{"compound": "a free-standing (001) film of 6 cation layers cut from polar orthorhombic (Pca21) HfO2", "system": "polar axis c, at +3% biaxial strain, with 1 × (OH⁻ added on the positive face and H⁺ added on the negative face) per 28 Å² cell", "method": "r2SCAN+rVV10", "remark": "not checked against measurements", "effective CN in cation plane 1, counted from the surface toward which the polarization points": 5.5, "effective CN in cation plane 2, counted from the surface toward which the polarization points": 6.8, "effective CN in cation plane 3, counted from the surface toward which the polarization points": 6.7, "effective CN in cation plane 4, counted from the surface toward which the polarization points": 6.8, "effective CN in cation plane 5, counted from the surface toward which the polarization points": 6.2, "effective CN in cation plane 6, counted from the surface toward which the polarization points": 5.6}
{"compound": "amorphous In-Ga-Zn oxide (In:Ga:Zn = 5:1:3)", "system": "In atom (bonded to 5 O; 2.70 Å from the defect) at an O vacancy (charge 0; the missing O was bonded to 3 In and 1 Zn; nearest metals In at 1.7 Å, In at 1.9 Å, Zn at 2.2 Å, In at 2.7 Å and In at 3.5 Å)", "method": "HSE06 on r2SCAN geometries", "remark": "such values missed their lab check, which had only other elements; a learned potential made the glass", "C_Q(¹¹⁵In) [MHz]": 58}
{"compound": "gas-phase reaction Ta(NEtMe)5 + NH3 → Ta(NH2)(NEtMe)4 + HNEtMe", "method": "PBE0-D3(BJ)", "size of the imaginary frequency along the reaction coordinate at the transition state [cm⁻¹]": 1269, "d(N-H) of the breaking bond in the transition state [Å]": 1.249, "d(Ta-N) of the breaking bond in the transition state [Å]": 2.325, "internuclear distance of the partially formed N-H bond in the activated complex [Å]": 1.343, "internuclear distance of the partially formed Ta-N bond in the activated complex [Å]": 2.263}
{"compound": "4H-SiC", "space_group": "P63mc", "system": "C on Si's site next to a vacancy of Si, 4H polytype, charge -1, Cs symmetry, local vibrational mode: the 2nd highest of 3, in a phonon gap", "method": "PBEsol at r2SCAN's lattice", "remark": "its lab check passed, but had no case like this; the ground state's spin is unsure", "ω_harm [cm⁻¹]": 703}
{"compound": "InGaZnO₄ with an amorphous structure", "system": "O atom (bonded to 2 Ga and 1 Zn; to 1 Ga and 3 Zn without the defect; 2.66 Å from the defect) at interstitial H (charge -1; as H on metal; nearest metals Ga at 1.6 Å, Zn at 1.7 Å, In at 2.9 Å, Zn at 3.0 Å and Zn at 3.5 Å)", "method": "HSE06 on r2SCAN geometries", "remark": "such values missed their lab check; a learned potential made the glass; usually not the lowest form at this charge; includes a lasting rearrangement of the glass", "¹⁷O NMR quadrupolar coupling parameter C_Q [MHz]": 5.73}
{"compound": "the gas-phase ion-pair formation e⁻ + SnPhCl3 → SnPhCl2⁺ + Cl⁻ + e⁻", "method": "PBE0-D3(BJ)//ωB97X-D3(BJ)", "remark": "not checked against measurements", "thermodynamic energy threshold E_thr at 0 K [eV]": 7.56}
{"compound": "gas-phase dissociation ZrCpCl → ZrCp + Cl", "method": "r2SCAN-D4//ωB97X-D3(BJ)", "remark": "not checked against measurements; a ground state's spin is unsure", "bond dissociation energy at 0 K [eV]": 5.54}
{"compound": "IrSi", "space_group": "Pnma", "system": "O migration by the interstitial mechanism, at the highest saddle for diffusion along [010], O next to 3 Si and 1 Ir, host Si displaced off the lattice sites", "method": "r2SCAN meta-GGA", "lower local-mode energy ħω_⊥ of oxygen transverse to the path (frozen host) [meV]": 58, "upper local-mode energy ħω_⊥ of oxygen transverse to the path (frozen host) [meV]": 86}